## Al3Cu2Ti5 in P-1, no. 2
BEEF-vdW results
N(E) within ~0.4 eV of EF: 0.945 states/eV per atom

## Sr3Zr2RuO9 in P4/mmm
r2SCAN+D3(BJ)-ATM results
N(E) within ~0.4 eV of EF: 0.134 states/eV per atom
spin polarization near EF: -82.06 %

## Pt2CoCr in P4/mmm, no. 123
PBEsol results
remark: doubtful
N(E) within ~0.4 eV of EF: 1.067 states/eV per atom
spin polarization near EF: 77.07 %
max. atomic spin moment ms: 2.575 μB

## Ru2ZrHfLa4As4O4 in I-42m, no. 121
optB88-vdW results
N(E) within ~0.4 eV of EF: 0.283 states/eV per atom

## Ta2Ti3C4 in C2/m, no. 12, substitutional lead on the tantalum site (Pb_Ta), sublattice concentration 1/6
HSE06 results
N(E) within ~0.4 eV of EF: 0.247 states/eV per atom

## AlHf3CN in P-3m1, no. 164
BEEF-vdW results
N(E) within ~0.4 eV of EF: 0.345 states/eV per atom

## GaBaP2O8 in C2/m, no. 12, substitutional germanium on the phosphorus site (Ge_P), sublattice concentration 1/6
HSE12s results
N(E) within ~0.4 eV of EF: 0.516 states/eV per atom

## Sc4As3Se in Pm-3m, neutral O interstitial, 32-atom cell
r2SCAN results
N(E) within ~0.4 eV of EF: 0.194 states/eV per atom